Simulation summary

Crystal; Symmetry; System; Theory; Remark; Result
gas-phase abstraction Mo(PhEt)2 + CH3 → Mo(cyclo[C(CH2CH2)CHCHCHCHCH])(PhEt) + CH4; -; PhEt: ethylbenzene; ωB97M-V//ωB97X-D3(BJ); this method missed its lab check on activation energies; 298 K activation enthalpy for the doublet channel measured from the separated-reactant asymptote 54.1 kJ/mol
Al2SiO5/GaN(0001) interface; -; "N atom (bonded to 1 Ge at 1.81 Å and 3 Ga at 1.98 to 2.13 Å; bonded to the added Ge; 1.5 Å into the GaN from the interface at the Ga face (0001) of GaN) at a Ga dangling bond (backed by three N) with Ge in place of the Ga (charge +2; 1.3 Å into the GaN from the interface at the Ga face (0001) of GaN) in a stack"; r2SCAN ΔSCF on HSE06 geometries; "atoms' shifts narrowly missed their lab check; one small model of the interface"; N 1s core-level shift relative to the same atom in the defect-free structure 1.98 eV
amorphous In-Ga-Zn-O (In:Ga:Zn = 2:1:3); -; O atom (bonded to 2 In and 2 Zn at 2.03 to 2.20 Å), melt-quench model no. 6, without defects; r2SCAN; "such values missed their lab check; a learned potential made the glass"; "NQCC C_Q for ¹⁷O 2.93 MHz; EFG asymmetry parameter η 0.15"
the gas-phase dissociative ionization e⁻ + WOCl4(thf) → WCl4(thf) + O⁺ + 2 e⁻; -; thf: tetrahydrofuran; PBE0-D3(BJ)//ωB97X-D3(BJ); not checked against measurements; thermochemical onset at 0 K 19.61 eV
hydroxylated (-111) face of monoclinic-phase HfO2 bearing 2.3 terminal and 2.3 bridging OH groups per square nanometer; -; "C atom (bonded to 3 H and C; one of 3 alike) of intact adsorbed tBuOH, coverage 0.76 × 10¹⁴ cm⁻²"; r2SCAN ΔSCF on r2SCAN+rVV10 geometries; not checked against measurements; "core-level C 1s binding-energy shift (relative to C bonded to 3 H and C in gaseous tBuOH) -0.50 eV; initial-state part of the C 1s shift (relative to C bonded to 3 H and C in gaseous tBuOH) 0.65 eV; final-state (screening) part of the C 1s shift (relative to C bonded to 3 H and C in gaseous tBuOH) -1.15 eV"
α-cristobalite SiO2(101) surface with 4.9 single silanol groups per nm²; -; band of the antisymmetric deformation of CH3 bonded to N (8 modes per cell) at the reacting site after the step O-Mo(NMe2)3* → O-MoH(NMe2)2* + MeN=CH2 (earlier: Mo(NMe2)4 binds at O-H and loses NMe2 as HNMe2), lateral cell size 1.6 nm²; r2SCAN+rVV10; "not checked against measurements; the product may have lower forms"; IR band intensity per simulation cell (electric field along the surface normal) 25 km/mol
reaction Al(EtCp)(CH3)2* → Al(CH3)2* + (EtCp)* on Al-terminated RuAl(100); -; -; rev-vdW-DF2; "this method missed its lab check; an adsorbate's ring lies on the surface, and has nearly left its metal"; forward activation barrier from the adsorbed reactant 0.44 eV
rock salt magnesia; -; substitutional platinum on the magnesium site, charge -1, spin 1/2, about D4h symmetry, nucleus: Mg with 6 O at 2.09 to 2.13 Å, 2.95 Å from the atom with the most spin, mean of 4 alike; HSE06; the isotropic part lacks core polarization; "principal value of A(²⁵Mg) with the lowest magnitude 0.36 MHz; intermediate-magnitude principal value of the ²⁵Mg hyperfine tensor 0.71 MHz; principal value of A(²⁵Mg) with the greatest magnitude 0.81 MHz"
bare In0.5Ga0.5As(110); -; "surface In atom (bonded to 3 As, and to F of the adsorbate; 0.5 Å below the adsorbate-free surface's top heavy atom) beside reacted SF6 (split into F3S (with no bond to the surface), F (on In), F (on As) and F (on Ga)), coverage 0.69 per nm²"; r2SCAN on r2SCAN+rVV10 geometries; "the alloy is an ordered stand-in; other products may be lower"; "In Bader charge (ground state) 0.97 e; Bader charge on In in the core-hole state, including the charge of the hole 1.10 e"
near-interfacial oxygen vacancy in the GeO2/Ge(111) system; -; 1.4 Å from interface 1 in a-GeO2, coordinated by 2 Ge; HSE06; "one site in one model; one charge is only metastable; this method missed its lab check; includes rebonding"; ΔQ (+2/0) 22.6 amu^½ Å
O-transfer step from adsorbed CH2C(O)CHC(O)O to the Pt(111) surface, CH2C(O)CHC(O)O* → CH2C(O)CHCO* + O*; -; -; optB88-vdW//rev-vdW-DF2; the same calculation in rev-vdW-DF2 missed its lab check; forward activation barrier from the adsorbed reactant 1.28 eV
single Co adatom on the Ta(110) surface whose outermost layer is one-quarter Ga; -; -; transition-state theory on PBEsol with r2SCAN+rVV10's prefactor; "not checked against measurements; the added element's arrangement is assumed"; "per-path rate constant for hopping in the lowest-barrier direction at 25 °C 5.5e-05 s⁻¹; per-path rate constant for hopping in the lowest-barrier direction at 100 °C 0.15 s⁻¹; per-path rate constant for hopping in the lowest-barrier direction at 250 °C 1200 s⁻¹; per-path rate constant for hopping in the lowest-barrier direction at 400 °C 180000 s⁻¹"
Si(100)-(2×1) surface with every surface dimer terminated by one F per atom; -; "etch step (*Si)GeF3 → *SiF + GeF2(g) (GeF2 leaving; once the site has reacted with 2 F2; Ge in place of the reacting Si atom), lateral cell area of 1.18 nm²"; r2SCAN+rVV10; -; "ZPE(TS) − ZPE(IS) -0.03 eV; zero-point correction to the reaction energy to the separated products -0.05 eV"
amorphous In-Ga-Zn-O (In:Ga:Zn = 2:3:1); -; "O vacancy (charge +1; the missing O was bonded to 1 In and 2 Ga; nearest metals In at 1.4 Å, Ga at 2.0 Å, Ga at 2.4 Å, In at 3.3 Å and Zn at 3.5 Å)"; r2SCAN; "not checked against measurements; a learned potential made the glass; this form is never the stable one in HSE06"; "rms width of the whole ESR spectrum from In, Ga and H hyperfine coupling 138.0 mT; square root of the second central moment of the full EPR spectrum due to In, Ga and H hyperfine interactions without the nucleus contributing most 53.5 mT; effective fraction of the ~170-atom cell over which the spin is delocalised (participation ratio) 0.046"
indium zinc oxide (amorphous, 1 In per 5 Zn); -; "H atom (neighbours Zn at 1.65 Å (which has 3 O), Zn at 1.72 Å (3 O), Zn at 2.11 Å (4 O); nearest O at 2.50 and 2.65 Å) at interstitial H (charge -1; as H on metal; nearest metals Zn at 1.7 Å, Zn at 1.7 Å, Zn at 2.1 Å, Zn at 2.6 Å and In at 3.1 Å)"; HSE06 on r2SCAN geometries; "such values missed their lab check, which had only other elements; a learned potential made the glass; usually not the lowest form at this charge"; "²H quadrupolar coupling constant (C_Q) 0.068 MHz; EFG asymmetry parameter η 0.38"
tetragonal ruthenium oxide (RuO2); P4_2/mnm; rutile-type structure, uniaxial tension along [100], other stresses relaxed; RPBE; "the same calculation in r2SCAN missed its lab check; in r2SCAN an instability sets in before the peak"; ideal tensile strength (ITS, first local maximum in true stress) 35.7 GPa
indium zinc oxide (amorphous, 1 In per 3 Zn); -; "O atom (bonded to 2 In and 1 Zn; 3.48 Å from the defect) at an O vacancy holding one H (charge +1; as H on metal; the missing O was bonded to 3 In and 1 Zn; nearest metals In at 2.0 Å, In at 2.3 Å, Zn at 2.6 Å, In at 2.7 Å and In at 3.6 Å)"; r2SCAN; "not checked against measurements; a learned potential made the glass; without the cell's charged background, about 0.2 eV higher per unit of positive charge; with the core hole its sign may differ"; "O 1s BE shift (initial state only) vs. mean O BE of the defect-free film -0.25 eV; O 1s BE shift (initial state only, same atom, defective minus pristine) 0.03 eV"
tetragonal AlGaSb2; P-4m2; substitutional arsenic on the gallium site, atomically ordered alloy; r2SCAN+rVV10 with HSE06 band edges; -; minimum stable charge state 0.00 e
GeH4 + Si2Cl6 → GeH3SiCl3 + SiHCl3 (silylation, gas phase); -; -; transition-state theory with Eckart tunneling on CCSD(T)//ωB97X-D3(BJ); "not checked against measurements; its basis overbinds saddles with such heavy atoms, so the barrier is probably too low"; "common logarithm of the high-pressure limiting rate coefficient in cm³ molecule⁻¹ s⁻¹ at 100 °C -53.7; common logarithm of the high-pressure limiting rate coefficient in cm³ molecule⁻¹ s⁻¹ at 200 °C -45.1; common logarithm of the high-pressure limiting rate coefficient in cm³ molecule⁻¹ s⁻¹ at 300 °C -39.5; common logarithm of the high-pressure limiting rate coefficient in cm³ molecule⁻¹ s⁻¹ at 400 °C -35.5"
Ag diffusion in bulk fcc Ir; -; -; PBEsol; the same calculation in r2SCAN missed its lab check; activation energy for diffusion (including any defect formation energy) 4.41 eV
HF/m-WO3(001) at a coverage of 1.8 HF per nm², starting from the clean surface; -; removal of one surface atom as H2O(g), lateral cell area of 1.08 nm²; rev-vdW-DF2//r2SCAN+rVV10; "not checked against measurements; an upper bound"; E_removal (easiest site found, any ligands from the surface) 1.22 eV
reaction Co(EtCp)2* → Co(cyclo[C(CHCH3)CHCHCHCH])(EtCp)* + H* on Si-terminated CoSi2(111) precovered with 4.0 CH3 per nm²; -; simulation cell of 1.49 nm² in the surface plane; r2SCAN+rVV10//rev-vdW-DF2; "the same calculation in rev-vdW-DF2 missed its lab check on clean surfaces' barriers; includes a transfer of charge that depends on the cell, and is probably overstated"; forward activation barrier from the adsorbed reactant 1.17 eV
an extra Au atom in amorphous Ta2N; -; relaxed from the largest voids, mean over sites; PBEsol on r2SCAN geometries; "the same calculation in r2SCAN missed its lab check; a learned potential made the glass; other atoms move most in some hops; an estimate, as the glass settled further at some sites; some hops don't start from their lowest state; single hops understate the barrier to diffusion"; solution energy at the saddle point of the lowest-barrier hop, relative to bulk Au 2.18 eV
orthorhombic titanium monosilicide (TiSi); Pnma; freestanding 1.95-nm-thick (100)-oriented thin film, 24 atomic planes, both surfaces ending in Ti 0.86 Å above the adjacent Si plane as cut; r2SCAN; -; "optimized spacing between layers 1 and 2, counted from the top surface 0.322 angstrom; optimized spacing between layers 2 and 3, counted from the top surface 0.775 angstrom; optimized spacing between layers 3 and 4, counted from the top surface 0.843 angstrom"
hydroxylated monoclinic ZrO2(-111), with 4.5 bridging OH per nm²; -; "O atom (in C4H13HfN2O; bonded to H and Hf, and to Zr of the surface) of the adsorbed product of the step O-Hf(NMe2)3* + H2O → O-Hf(NMe2)2(OH)* + HNMe2 (earlier: Hf(NMe2)4 binds at O-H and loses NMe2 as HNMe2), coverage 0.75 per nm²"; PBEsol ΔSCF on r2SCAN+rVV10 geometries; "not checked against measurements; the product may have lower forms"; XPS chemical shift of O 1s vs. O bonded to 2 H in H2O(g) -3.06 eV
indium gallium oxide (amorphous, 3 In per 1 Ga); -; "H atom (neighbours Ga at 1.81 Å (which has 4 O), In at 1.96 Å (5 O), In at 2.23 Å (5 O); nearest O at 2.44 and 2.49 Å) at an O vacancy holding one H (charge +1; as H on metal; the missing O was bonded to 3 In and 1 Ga; nearest metals Ga at 2.0 Å, In at 2.1 Å, In at 2.2 Å, In at 2.4 Å and In at 3.6 Å)"; r2SCAN; "such values missed their lab check, which had only other elements; a learned potential made the glass"; "²H quadrupolar coupling constant (C_Q) -0.028 MHz; EFG asymmetry parameter η 0.89"
zinc blende ZnS; -; diffusion of interstitial boron, path: the lowest for long-range travel, charge +3; DD-r2SCAN; not checked against measurements; diffusion barrier 1.26 eV
diamond(111), with one H on each top C atom, after adsorbing 13.7 H per nm²; -; 0.88 nm² cell; rev-vdW-DF2//r2SCAN+rVV10; "a rebuilt layer, which a real surface needn't reach; r2SCAN+rVV10 missed its lab check on level shifts"; change in vacuum level on surface modification, aligned to the potential in the slab interior -0.10 eV
CuAu-ordered AlAs2Ga; -; substitutional palladium on the aluminum site, atomically ordered alloy, growth limit most favourable to defect formation, palladium and aluminum chemical potentials of -0.75 and -1.11 eV, respectively, measured from the elements; r2SCAN with HSE06 band edges; not checked against measurements; "defect formation energy of the +1 charge state for E_F at the valence band edge 1.91 eV; defect formation energy of the 0 charge state for E_F at the valence band edge 2.16 eV; defect formation energy of the -1 charge state for E_F at the valence band edge 3.04 eV; defect formation energy of the -2 charge state for E_F at the valence band edge 4.50 eV; defect formation energy of the -3 charge state for E_F at the valence band edge 6.39 eV; defect formation energy with E_F halfway between the VBM and CBM 2.12 eV"
N on C's site with added H near the interface of nitrided SiO2 on the polar faces of 4H-SiC; -; 3.8 Å into the 4H-SiC from interface 1, the Si face, (0001), of 4H-SiC against nitrided SiO2; HSE06; "one site in one model; not checked against measurements"; "H trapping energy relative to the H interstitial 4.9 Å into 4H-SiC (positive = bound), E_F at the gap center of 4H-SiC 0.41 eV; binding energy (positive if bound) relative to interstitial H 4.9 Å into the 4H-SiC, Fermi level at the CBM of 4H-SiC 0.84 eV"
gaseous BCl(OEt); -; name: chloro(ethoxo)boron; binary-encounter-Bethe (BEB) theory on Hartree-Fock orbitals with an ωB97M-V threshold; this method missed its lab check; maximum total electron ionization cross section σ_max 11.3 Å²
amorphous In-Ga-Zn-O (In:Ga:Zn = 1:3:6); -; "Zn atom (bonded to 4 O; 3.59 Å from the defect) at an O vacancy holding one H (charge -1; as H on metal; the missing O was bonded to 2 Ga and 2 Zn; nearest metals Zn at 1.8 Å, Zn at 2.2 Å, Ga at 2.7 Å, Ga at 3.1 Å and Ga at 3.4 Å)"; LAK on r2SCAN geometries; "such values missed their lab check; a learned potential made the glass; it may ionize in a larger cell; metals trap two of the electrons, and in HSE06 such forms are almost never as stable as charge +1"; zinc-67 quadrupolar coupling C_Q -15.0 MHz